[HSE12s] RbCuFCl2 (I4/mcm), (100) surface, 3.6 Å film: calculated bandgap = 0.00 eV